rev-vdW-DF2 gives the band of the wag of NH2 bonded to Si (2 modes per cell) at the reacting site after the step N-H* + HfCl4 → N-HfCl3* + HCl on Si(100)-(2×1), with one NH2 and one H on each dimer, and every NH2 on the same side of the row (1.2 nm² cell) (remark: the product may have lower forms) a harmonic wavenumber (intensity-weighted mean) of 490 cm-1. PBEsol at r2SCAN's lattice gives B on Ga's site next to B on Ga's site in wurtzite GaN (P63mc) (charge +1, C1 symmetry, local vibrational mode: the 3rd highest of 13 found about its light atoms, mostly of atoms other than the defect's B and B) (remark: further local modes may be missing) a harmonic wavenumber of 799 cm-1. r2SCAN+rVV10 predicts that the band of the skeletal bend at CH bonded to two C and Mg (the lower in wavenumber of 2 such; 2 modes per cell) at the reacting site after the step O-SiMe3* + MgCp2 → O-Mg(C5H5)* + Si(C5H5)Me3 (earlier: SiMe3(NMe2) binds at O-H and loses NMe2 as HNMe2) on hydroxylated α-cristobalite SiO2(101) (single silanols, 4.9 OH/nm²) (1.6 nm² cell) (remark: such values missed their lab check in r2SCAN+rVV10; the product may have lower forms) has a harmonic wavenumber (intensity-weighted mean) of 648 cm-1 and a harmonic wavenumber with D in place of H of 559 cm-1. PBEsol gives the band of the Si-N stretch of NH2 bonded to Si (mixed with the motion of the slab's own bonds; 4 modes per cell) at the reacting site before the step Ru(chd)(CO)3 → Ru(chd)(CO)2* + CO (chd = 1,3-cyclohexadiene) on β-Si3N4(0001) with 6.0 NH2 and 6.0 NH per nm² (1.5 nm² cell) (remark: such values missed their lab check in r2SCAN+rVV10) a harmonic wavenumber (intensity-weighted mean) of 822 cm-1. rev-vdW-DF2 gives the band of the antisymmetric Ti-O stretch of O bonded to three Ru and Ti (mixed with the Ru-O stretch of O bonded to three Ru and Ti; symmetric Ti-N stretch of N bonded to two C and Ti; one mode per cell) at the reacting site after the step Ti(NMe2)4 → Ti(NMe2)3* + NMe2* on O/Ru(0001) at θ = 1/4 ML, hcp hollow sites, (2×2) (1.0 nm² cell) (remark: such values missed their lab check in r2SCAN+rVV10; the product may have lower forms) a harmonic wavenumber of 556 cm-1. PBEsol gives the band of the bend of OH bonded to two Al (mixed with the bend of OH bonded to two Al and Mo; the highest in wavenumber of 7 such; one mode per cell) at the reacting site before the step O-H* + (O)2MoF4* → (O)3MoF3* + HF (earlier: MoF6 binds at O-H and loses F as HF, then the grafted group loses F as HF to another O-H) on (0001)-oriented α-Al2O3 with a hydroxylated surface (15.3 bridging OH sites/nm²) (1.4 nm² cell) (remark: such values missed their lab check in r2SCAN+rVV10) a harmonic wavenumber of 1054 cm-1. r2SCAN gives O on C's site next to Ti on Si's site in 4H-SiC (P63mc) (4H polytype, charge -1, Cs symmetry, local vibrational mode: the only one, in a phonon gap) (remark: its lab check passed, but had no case like this) a harmonic wavenumber of 645 cm-1. rev-vdW-DF2 gives the band of the twist of SiH2 bonded to two O (one mode per cell) at the reacting site after the step O-SiH3* + H2O → O-SiH2(OH)* + H2 (earlier: SiH3(NiPr2) binds at O-H and loses NiPr2 as HNiPr2) on amorphous InGaZnO4 slab bearing 6.9 OH per square nanometer of surface (1.2 nm² cell) (remark: such values missed their lab check in r2SCAN+rVV10; one small patch, and a learned potential made the glass; the product may have lower forms) a harmonic wavenumber of 724 cm-1. r2SCAN predicts that the Ge–H complex (Ge_Y–H_i) in C-type Y2O3 (charge +2, C1 symmetry, further mode above the host's phonon bands: the highest of 3, largest on an O with 1 Ge, 3 Y and 4 O as neighbours) has a harmonic wavenumber of 687 cm-1. PBEsol at r2SCAN's lattice predicts that the In–H complex (In_Zn–H_i) in zinc blende ZnSe (charge 0, C3v symmetry, local vibrational mode: the highest of 2, mainly a stretch of In-H) has a harmonic wavenumber (64-site cell, one k-point) of 1427 cm-1. rev-vdW-DF2 predicts that the band of the scissor of CH2 bonded to two Mo and N (one mode per cell) at the reacting site after the step NMe2* → MeN=CH2* + H* (earlier: NMe2 is adsorbed alone) on adsorbate-free Mo(110) (1.1 nm² cell) (remark: such values missed their lab check in r2SCAN+rVV10; the product may have lower forms) has a harmonic wavenumber of 1397 cm-1. PBEsol gives the band of the C-H stretch of CH3 bonded to Al and Hf (the higher in wavenumber of 2 such; one mode per cell) at the reacting site after the step O-H* + AlMe3 → O-AlMe2* + CH4 on hydroxylated m-HfO2(-111) (2.3 terminal OH and 2.3 μ-OH per nm²) (1.3 nm² cell) (remark: such values missed their lab check in r2SCAN+rVV10; the product may have lower forms) a harmonic wavenumber of 2946 cm-1.